rhombohedral Ag2CaPbBr6 (space group R3, no. 146), on the lattice of Na2CaPbBr6
functional: DFT-HSE06
minimum optical phonon frequency ω_min at the Γ point (imaginary modes negative): 16.51 cm^-1

B2 AuMg, +2.25% biaxial strain in the (001) plane
functional: DFT-PBEsol
minimum optical phonon frequency ω_min at the Γ point (imaginary modes negative): 195.7 cm^-1

tetragonal YNi2Si2 (space group I4/mmm, no. 139), +1% biaxial strain in the (110) plane
functional: DFT-HSE06
minimum optical phonon frequency ω_min at the Γ point (imaginary modes negative): 128.0 cm^-1

YGaH6 (space group R-3m), +1% biaxial strain in the (0001) plane
functional: HISS
minimum optical phonon frequency ω_min at the Γ point (imaginary modes negative): -673.3 cm^-1

tetragonal Ga2Te5 (space group I4/m, no. 87), +1.2% shear strain between [001] and [110]
functional: DFT-PBEsol
minimum optical phonon frequency ω_min at the Γ point (imaginary modes negative): 60.10 cm^-1

monoclinic Ag4AuSn (space group C2, no. 5), -3.6% uniaxial strain along [001], other dimensions held
functional: DFT-PBEsol
minimum optical phonon frequency ω_min at the Γ point (imaginary modes negative): 72.14 cm^-1

L12 PtNi3 (space group Pm-3m, no. 221), +1% biaxial strain in the (110) plane
functional: MEAM (force field)
minimum optical phonon frequency ω_min at the Γ point (imaginary modes negative): 155.7 cm^-1

α-V2O5, +1.5% biaxial strain in the (100) plane
functional: DFT-PBEsol
minimum optical phonon frequency ω_min at the Γ point (imaginary modes negative): 66.13 cm^-1
average high-frequency dielectric constant: 5.338
directionally averaged long-wavelength refractive index: 2.311
lab value: unstrained V2O5 (Pmmn): electronic permittivity = 4, refractive index = 2.42

Mg2Y (space group I4/mmm)
functional: DFT (LDA)
minimum optical phonon frequency ω_min at the Γ point (imaginary modes negative): 157.2 cm^-1

orthorhombic InAl4P3As2 (space group Imm2, no. 44), -2.4% biaxial strain in the (001) plane
functional: SevenNet-l3i5 (machine-learned potential)
minimum optical phonon frequency ω_min at the Γ point (imaginary modes negative): 63.09 cm^-1

L12 Ni3Al, +1.2% biaxial strain in the (110) plane
functional: SOGGA
minimum optical phonon frequency ω_min at the Γ point (imaginary modes negative): 211.9 cm^-1

rhombohedral In4GaSb5 (space group R3m, no. 160)
functional: DFT-PBEsol
minimum optical phonon frequency ω_min at the Γ point (imaginary modes negative): 25.18 cm^-1

rhombohedral CsRbK2ZnP2 (space group R3m, no. 160)
functional: DFT-PBEsol
minimum optical phonon frequency ω_min at the Γ point (imaginary modes negative): 37.89 cm^-1

hexagonal TiBiTe2 (space group P-6m2, no. 187)
functional: DFT-HSE06
minimum optical phonon frequency ω_min at the Γ point (imaginary modes negative): 35.13 cm^-1

trigonal HfNb2Au9 (space group P-3m1, no. 164)
functional: DFT-r2SCAN
remark: doubtful: a missing or small moment may come from starting with too little spin, or none
minimum optical phonon frequency ω_min at the Γ point (imaginary modes negative): -31.64 cm^-1

orthorhombic Sc4InN5 (space group Immm, no. 71)
functional: PET-OMAD-S (machine-learned potential)
minimum optical phonon frequency ω_min at the Γ point (imaginary modes negative): 122.7 cm^-1

hexagonal BaPtZn (space group P63/mmc, no. 194), +1% uniaxial strain along [11-20]
functional: DFT-r2SCAN
minimum optical phonon frequency ω_min at the Γ point (imaginary modes negative): 47.52 cm^-1

CuAl2-type In2Cu (space group I4/mcm), +4.5% shear strain between [001] and [100]
functional: DFT-r2SCAN
minimum optical phonon frequency ω_min at the Γ point (imaginary modes negative): 68.02 cm^-1

trigonal BaPtWO6 (space group P312, no. 149)
functional: PET-OMAD-S (machine-learned potential)
minimum optical phonon frequency ω_min at the Γ point (imaginary modes negative): 84.20 cm^-1

Heusler ScCu2In (space group Fm-3m, no. 225), +1% biaxial strain in the (001) plane
functional: DFT-r2SCAN
minimum optical phonon frequency ω_min at the Γ point (imaginary modes negative): 111.4 cm^-1

Na2TlPSe4 (space group I-42m), at 2 GPa
functional: DFT-PBEsol
minimum optical phonon frequency ω_min at the Γ point (imaginary modes negative): -31.27 cm^-1
average high-frequency dielectric constant: 6.934
directionally averaged long-wavelength refractive index: 2.633
linear birefringence (e-ray index minus o-ray index): 0.252

tetragonal BaSr3Zn2 (space group P4mm, no. 99)
functional: PET-OMat-S (machine-learned potential)
minimum optical phonon frequency ω_min at the Γ point (imaginary modes negative): 29.36 cm^-1

monoclinic Mg2Sc2MoWO8 (space group C2/m, no. 12), at 5 GPa
functional: DFT-PBEsol
remark: not the ground state
minimum optical phonon frequency ω_min at the Γ point (imaginary modes negative): -369.5 cm^-1

tetragonal Y2ScGaN (space group P4/mmm, no. 123)
functional: DFT-PBEsol
minimum optical phonon frequency ω_min at the Γ point (imaginary modes negative): 106.6 cm^-1
ab-plane electron-phonon resistivity at 300 K: 30.63 uOhm cm
c-axis electron-phonon resistivity at 300 K: 30.45 uOhm cm
total EPC strength λ: 0.251
electronic mean free path at T = 300 K: 7.448 nm